Au5AgZn4 (space group P4/mmm, #123) was studied in DFT (LDA) (remark: doubtful: it includes the strain energy of another functional's geometry), where its energy of formation equals -0.20 eV per atom.
Within DFT (LDA), HfMoSi4 (space group P4/mmm, #123) (remark: doubtful: it includes the strain energy of another functional's geometry) is found to have an energy of formation of -0.50 eV per atom.
Within DFT-PBEsol, Au3In2Sb (space group Cmcm, #63) is found to have an energy of formation of -0.18 eV per atom.
Rb2AgBiCl6 (space group I4/m) was studied in DFT-PBEsol, where its energy of formation equals -1.36 eV per atom.
Within DFT-PBEsol, ordered Mg0.4Cd0.6Te (space group C2, #5) is found to have an energy of formation of -0.55 eV per atom.
Within hybrid DFT (HSE06), AgGaO2 (space group I-42d) is found to have an energy of formation of -1.28 eV per atom.
HfSn7B4N4 (space group Cm, #8) was studied in PET-OMat-S (machine-learned potential), where its energy of formation equals 0.21 eV per atom.
Hf3Te (space group I-4, #82) was studied in PET-OMat-S (machine-learned potential), where its energy of formation equals -0.33 eV per atom.